Simulation summary

- amorphous mixed oxide of indium, gallium and zinc in the atomic proportions 2:1:3, O atom (bonded to 3 In and 1 Zn; 3.14 Å from the defect) at an O vacancy (charge 0; the missing O was bonded to 3 In; nearest metals In at 1.9 Å, In at 2.0 Å, In at 2.6 Å, Ga at 2.7 Å and Ga at 3.2 Å): LAK on r2SCAN geometries (remark: such values missed their lab check; a learned potential made the glass) ¹⁷O quadrupole coupling C_Q (eQV_zz/h) 2.07 MHz
- wurtzite GaN, Ag in an interstitial position, charge +1, atom: Ag with 5 N at 2.06 to 2.55 Å and 5 Ga at 2.29 to 2.57 Å, part of the defect: r2SCAN ΔSCF (remark: such values missed their lab check, which had only other elements) Ag 3d binding energy minus that of silver substituting for gallium in charge state -2 3.43 eV, initial-state Ag 3d binding-energy shift with respect to the Ag_Ga defect with charge -2 3.43 eV, Ag 3d XPS shift due to final-state effects (referenced to silver substituting for gallium in the -2 charge state) 0.00 eV
- intact Si–O bond near the amorphous Y2O3/amorphous SiO2 interface, 0.7 Å into the amorphous SiO2 from interface 1, total charge 0, reaction: among the atoms of Si-O + a free H atom, a step that breaks Y-O, Y-O and Si-O and forms Y-O, Y-O, Y-O and O-H: LC-ωPBE (remark: one path at one site in one model; an end point may not be fully relaxed; may include a change elsewhere in the stack; not checked against measurements) energy of the initial state relative to the neutral site alone and an isolated H atom 0.29 eV, final-state total energy relative to the neutral site and atomic H in vacuum -0.26 eV
- a-Al2O3 with a surface fluorine concentration of 7.2 at./nm², etch step *AlF + *O + HF(g) + H2O(g) → *AlF-F + *O-H + H2O(g) (HF splitting its H-F bond over AlF and O, with H2O as the proton's relay), site with one Al atom bonded in the initial state to F at 1.78 Å and to O at 1.80, 1.88, 1.88 and 1.88 Å, surface supercell of 1.11 nm²: HSE06-D3(BJ)//r2SCAN+rVV10 (remark: not checked against measurements; a barrierless path may exist; a higher saddle may lie on the way; a lower path may exist; a surface atom is also pulled from its site; one patch of a glass that a learned potential made; one site of one small amorphous model; the saddle covers only a later part of the step; the surface is metastable, as it has a lower form) forward barrier from the starting geometry of the path 0.33 eV, transition-state energy relative to the separated reactants -2.13 eV, overall barrier height (greatest energy of any state above any preceding one, desorption steps included) 1.19 eV
- gas-phase dissociative electron attachment e⁻ + SiF3(NEt2) → SiF3 + NEt2⁻: CCSD(T)//ωB97X-D3(BJ) (remark: not checked against measurements) thermochemical onset at 0 K 3.85 eV
- the reaction PtF6(g) + 2 NH3(g) → Pt(s) + N2(g) + 6 HF(g): CCSD(T) with measured sublimation enthalpies ΔrH(298 K) -10.56 eV
- amorphous mixed oxide of indium, gallium and zinc in the atomic proportions 5:1:6, O atom (bonded to 1 In and 2 Zn; 2.08 Å from the defect) at an O vacancy (charge +2; the missing O was bonded to 1 In and 3 Zn; nearest metals Zn at 2.2 Å, In at 2.3 Å, Zn at 2.3 Å, Zn at 2.9 Å and Zn at 3.7 Å): r2SCAN (remark: such values missed their lab check; a learned potential made the glass; includes a lasting rearrangement of the glass) ¹⁷O quadrupole coupling C_Q (eQV_zz/h) 4.29 MHz, EFG tensor asymmetry 0.65
- otherwise clean Si0.5Ge0.5(001)-(2×1) coherently strained to Si (−2.0% strain), reaction Al(CH3)2* → AlCH3* + CH3* (decomposition of an adsorbed fragment; the group's CH3 moves to a surface Si atom that is three or more bonds from its site, and its Al atom bonds to a surface Si atom that is two bonds from its site) at the two atoms of one dimer (Si-Al(CH3)2 and Si-CH3), surface cell area 2.36 nm²: r2SCAN+rVV10 (remark: this method missed its lab check on barriers; a state with two lone dangling bonds may have a lower, spin-polarized form; one random arrangement of the alloy; the surface rearranged as it relaxed) forward barrier from the beginning of the reaction path 0.45 eV, energy barrier of the reverse step 1.30 eV
- bare W(110), C atom (bonded to 3 H and Si; one of 3 alike) of intact adsorbed SiMe3(OMe), coverage 0.88 per nm²: RPBE ΔSCF on r2SCAN+rVV10 geometries (remark: not checked against measurements; the hole is probably overscreened in this small cell; a charge-transfer final state, so the main line may lie higher) core-level C 1s binding-energy shift (relative to C bonded to 3 H and Si in gaseous SiMe3(OMe), after adding the adsorbate-free surface's work function) 0.16 eV
- the reaction HCHO* → HCO* + H* on Al-terminated NiAl(100): r2SCAN+rVV10//rev-vdW-DF2 (remark: not checked against measurements) reaction energy E_rxn, non-interacting separate adsorbates -0.28 eV
- amorphous mixed oxide of indium, gallium and zinc in the atomic proportions 1:3:2, Zn atom (with a share of the trapped electrons; neighbours O at 1.93, 1.98 and 2.05 Å; nearest metal In at 2.56 Å; 2.19 Å from the defect) at an O vacancy holding one H (charge -1; as H on metal; the missing O was bonded to 2 In, 1 Ga and 1 Zn; nearest metals Ga at 2.1 Å, In at 2.2 Å, Zn at 2.2 Å, In at 2.4 Å and Zn at 3.2 Å): LAK on r2SCAN geometries (remark: such values missed their lab check; a learned potential made the glass; it may ionize in a larger cell; metals trap two of the electrons, and in HSE06 such forms are almost never as stable as charge +1) QCC C_Q for Zn-67 16.1 MHz, EFG tensor asymmetry 0.50
- CF3CHCHC(CF3)O* → CF3CCHC(CF3)O* + H*, Al/Cu-terminated θ-CuAl2(101): r2SCAN+rVV10//rev-vdW-DF2 (remark: not checked against measurements; the surface itself rearranges) reaction energy E_rxn, non-interacting separate adsorbates 0.20 eV
- low quartz (SiO2), complex formed by a vacancy on the O sublattice and a C substitutional on Si, M_tot = 0 μ_B at q = 0, M_tot = 1 μ_B at q = -1, metastable state at q = 0: HISS (remark: it has rearranged away from the named sites; such values missed their lab check) vertical emission energy for radiative electron capture at charge state 0 1.39 eV, vertical photoionization energy for electron emission from charge state -1 4.80 eV, vertical luminescence energy for valence-band hole capture, initial defect charge -1 4.17 eV, vertical absorption energy for exciting a valence band electron to the defect at charge 0 7.58 eV
- beta-Ga2O3, complex formed by a Li substitutional on Ga and a Ca substitutional on Ga, charge 0, spin 1/2, on the Ga site with 4 O at a mean 1.84 Å and the Ga site with 6 O at a mean 2.00 Å, about C1 symmetry, nucleus: O with 1 O at 1.31 Å, 1 Ga at 2.18 Å and 1 Ca at 2.43 Å, with the most spin: DD-PBE0 on HSE06 geometries ¹⁷O isotropic hyperfine coupling constant -51.2 MHz, anisotropic ¹⁷O hyperfine coupling constant b (A∥ = a + 2b) -94.0 MHz, ¹⁷O CQ 15.5 MHz, Voronoi spin population of the atom 0.536 electrons
- [NbO(H2PO4)2(OH)(H2O)2] in water, distorted octahedral, singlet, ligand bound by 2 phosphoryl O, protonated at phosphoryl O ×4; ligand, in any protonation state: phosphate: ωB97M-V/SMD//B3LYP-D4 with no outer waters HOMO energy level (E_HOMO) -10.966 eV, ε_LUMO (orbital may be diffuse) 0.166 eV, continuum-model energy of solvation -209.0 kJ mol⁻¹, dipole magnitude 17.76 D
- rutile TiO2 [P42/mnm], Mn on Ti's site, charge 0, spin 3/2, about D2h symmetry, nucleus: O with 1 Mn at 1.93 Å and 2 Ti at 1.94 to 1.99 Å, 1.93 Å from the atom with the most spin, mean of 2 alike: DD-PBE0 on HSE06 geometries ¹⁷O isotropic hyperfine coupling constant 2.16 MHz, anisotropic ¹⁷O hyperfine coupling constant b (A∥ = a + 2b) 2.14 MHz, ¹⁷O CQ -4.13 MHz, Voronoi spin population of the atom 0.002 electrons
- amorphous mixed oxide of indium, gallium and zinc in the atomic proportions 3:2:1, Zn atom (with a share of the trapped electrons; neighbours O at 2.01, 2.09 and 2.11 Å; nearest metal Ga at 2.65 Å; 1.59 Å from the defect) at an O vacancy (charge 0; the missing O was bonded to 1 In, 1 Ga and 1 Zn; nearest metals Zn at 1.6 Å, Ga at 1.6 Å, In at 2.2 Å, Ga at 3.2 Å and Ga at 3.7 Å): r2SCAN (remark: not checked against measurements; a learned potential made the glass; with the core hole its sign may differ) Zn 1s binding energy shift in the initial-state approximation, relative to the Zn mean in the pristine film 0.89 eV, Zn 1s BE shift (initial state only, same atom, defective minus pristine) 0.57 eV
- hexagonal GeO2, complex formed by a Si substitutional on Ge and a Si substitutional on Ge, charge 0, C1 symmetry, local vibrational mode: the 15th highest of 16, in a phonon gap: r2SCAN (remark: its lab check passed, but had no case like this) harmonic isotope shift for ²⁸Si → ³⁰Si at both Si atoms of the defect -1.9 cm-1
- gas-phase abstraction Cu(hfac)(vtms) + OH → Cu(Si(CH2)(CH3)2(CHCH2))(hfac) + H2O, hfac: hexafluoroacetylacetonate, vtms: vinyltrimethylsilane, SiC5H12: ωB97M-V//ωB97X-D3(BJ) Eckart transmission coefficient for the highest-energy transition state at 100 °C 1, Eckart transmission coefficient for the highest-energy transition state at 200 °C 1, Eckart transmission coefficient for the highest-energy transition state at 300 °C 1, Eckart transmission coefficient for the highest-energy transition state at 400 °C 1
- monoclinic HfO2, complex formed by a vacancy on the O sublattice and a N substitutional on O, 4-fold Hf-coordinated O site (mean distance 2.20 Å) and 4-fold Hf-coordinated O site (mean distance 2.20 Å), total magnetic moment 1 μB for q = 0 and 0 μB for q = -1, metastable configuration for q = 0: r2SCAN + one-dimensional multiphonon theory with HSE06 coupling (remark: such values missed their lab check badly, and real capture can be far faster) electron-capture cross section of the 0 charge state at 300 K, direct multiphonon process 1.8e-15 cm²
- an O vacancy near the interface of amorphous HfO2 on amorphous SiO2 (model 2), 1.0 Å into the amorphous HfO2 from interface 1: HISS (remark: one site in one model; the same calculation in HSE06 missed its lab check) Et − Ev (+1/0), a-HfO2 4.47 eV
- rhombohedral LaAlO3, complex formed by a N substitutional on O and a N substitutional on O, charge +3, C1 symmetry, local vibrational mode: the only one, mainly a stretch of N-N: r2SCAN mode kinetic energy fraction on one of the two defect N atoms 0.52, proportion of the vibrational mode's kinetic energy carried by the other atom of the defect's N pair 0.48, polar angle θ of the displacement relative to c (one N of the two in the defect) 35 deg
- reaction Al(CH3)2Cl* → Al(CH3)Cl* + CH3* on Al/Sc-terminated Al3Sc(111) precovered with 8.6 CH3 per nm², 1.16 nm² surface supercell: RPBE//rev-vdW-DF2 (remark: it binds differently on the clean surface) difference in gas-referenced transition-state energy between the covered and clean surfaces (covered − clean) 3.12 eV
- As2Se3 glass, reaction As-Se + NH3 → As-NH2 + H-Se of one molecule with one As-Se bond, one bond chosen as representative, 2.5 Å long, coordination 3 Se at the attacked As and 2 As at the leaving Se, angle at that Se 88°: PBE0-D3(BJ) on r2SCAN+rVV10 geometries (remark: a learned potential made the glass) calculated zone-center band gap of the bare supercell before adding the molecule 2.62 eV, calculated Eg(Γ) of the cell in the reactant complex 2.60 eV
- second transition state in the aqueous cleavage of the B-O bond of B(OH)2-OSi(OH)3 (a cluster model of borosilicate glass) by F⁻, 1 further explicit water, etchant at 1 mol/L, associative path; at this point: B-O breaks: ωB97M-V/SMD//B3LYP-D4 B-O Wiberg bond order (bond to the leaving group) 0.14, intrinsic atomic orbital partial charge on the central boron atom 1.01 e, net atomic charge of the leaving O from IAO population analysis -1.10 e
- SiO2 on the polar faces of GaN, Si atom (bonded to 2 O at 1.57 to 1.67 Å, 1 N at 1.80 Å and 1 Si at 2.37 Å; 1.5 Å from the defect's centre; 1.0 Å into the amorphous SiO2 from the interface at the N face (000-1) of GaN) at an O vacancy (charge 0; 1.3 Å into the amorphous SiO2 from the interface at the N face (000-1) of GaN) in a stack: r2SCAN ΔSCF on HSE06 geometries (remark: atoms' shifts narrowly missed their lab check; one small model of the interface; the frozen core made Si's shifts 12% too large in test molecules) Si 2p CLS vs. mean BE inside defect-free a-SiO2 -1.67 eV
- amorphous In-Ga-Zn oxide (In:Ga:Zn = 5:1:3), O atom (neighbours Ga at 2.00 Å (which has 6 O), In at 2.14 Å (6 O), In at 2.19 Å (6 O), In at 2.25 Å (5 O)), defect-free, quenched sample 6, 1 eV broadening, energy scale calibrated to ZnO's measured peak: r2SCAN with half a core hole (remark: such values missed their lab check; a learned potential made the glass) oxygen K-edge XAS onset (0.25 Mb cross-section threshold) 531.71 eV, O K-edge XAS centroid (528–548 eV) 538.92 eV, O K-edge XAS peak position (1st of 5 peaks) 533.4 eV, photon energy of O K-edge absorption peak 2 of 5 535.5 eV, O K-edge absorption peak energy (3rd of 5 peaks) 537.9 eV, 4th peak energy in O K-XANES (of 5 peaks) 540.6 eV
- one Cl atom on free-standing monolayer 1H-WS2 with two S vacancies, one in each face and as close as they can be, where it lands: HSE06-D3(BJ) on r2SCAN+rVV10 geometries total spin moment Ms 1 Bohr magnetons, calculated Γ-point band gap (79-atom sheet supercell) 1.04 eV
- cubic ZnS [F-43m], S on Zn's site at the Zn core of the 30° Shockley partial, Burgers vector 1/6⟨112⟩, line along ⟨110⟩, glide plane (111), core structure: glide set, unreconstructed, one defect per 15.2 Å of line: HSE06 on r2SCAN geometries (remark: not checked against measurements) lowest-formation-energy charge state in the dislocation core, EF at midgap -2 e, thermodynamically stable defect charge state in bulk, midgap Fermi level 0.00 e, charge transition level ε(+2/+1) in the bulk, relative to the VBM 0.19 eV, charge transition level ε(+1/0) in the bulk, relative to the VBM 0.70 eV, charge transition level ε(0/-1) in the bulk, relative to the VBM 1.96 eV, charge transition level ε(-1/-2) in the bulk, relative to the VBM 2.26 eV
- orthorhombic (Pca2_1) ZrO2(001) ferroelectric capacitor with Ti-terminated TiN(111) electrodes at zero bias, 8 cation planes thick, rock-salt TiN strained to fit the film, abrupt single-domain model, polarization counted from cubic fluorite, with 1/2 O removed and 1/2 N added for each outermost cation at its top interface, at the top electrode: r2SCAN+rVV10 (remark: this method missed its lab check; a band edge is near the Fermi level in r2SCAN+rVV10, so carriers may spill into the film; includes any change in the interface's bonding) λ_eff 0.078 Å
- single O2 molecule on a pristine free-standing InSe monolayer, TS geometry for crossing the membrane: r2SCAN+rVV10 (remark: the gas bonds to the opening on its way, and may stay there; the molecule can also react with the sheet) calculated Γ-point band gap (64-atom sheet supercell) 0.51 eV
- amorphous mixed oxide of indium, gallium and zinc in the atomic proportions 4:1:1, In atom (bonded to 6 O at 2.07 to 2.41 Å), defect-free, melt-quenched sample 6: HSE06 on r2SCAN geometries (remark: such values missed their lab check, which had only other elements; a learned potential made the glass; the sign means little, as η is near 1) ¹¹⁵In quadrupole coupling C_Q (eQV_zz/h) -271 MHz